LiNaS<sub>2</sub> (space group I-4m2) was studied in DFT-PBEsol, where its mean electron effective mass equals 0.57 m_e.

Within DFT-PBEsol, Ca<sub>3</sub>SiS (space group Imma) is found to have a mean electron effective mass of 0.69 m_e.

Ga<sub>2</sub>ZnSiAs<sub>4</sub> (space group I-42m) was studied in rVV10 (remark: doubtful: the gap is so narrow that the bands may be inverted), where its mean electron effective mass equals 0.02 m_e.

A two-dimensional (2D) nanosheet of alpha-zirconium nitride chloride (space group Pmmn) (layer count 2) was studied in TM, where its mean electron effective mass equals 0.34 m_e.

Within HISS, Zn<sub>4</sub>CdS<sub>2</sub>Te<sub>3</sub> (space group Cm) is found to have a mean electron effective mass of 0.15 m_e.

Within OFR2, OsTaSb (space group F-43m) is found to have a mean electron effective mass of 0.32 m_e.

Within DFT-r2SCAN, GaAl<sub>3</sub>Ca<sub>4</sub>As<sub>4</sub>O<sub>4</sub> (space group Cm) is found to have a mean electron effective mass of 0.32 m_e.

CuAg3Zn2Si2S8 (space group C2) was studied in AM05, where its mean electron effective mass equals 0.20 m_e.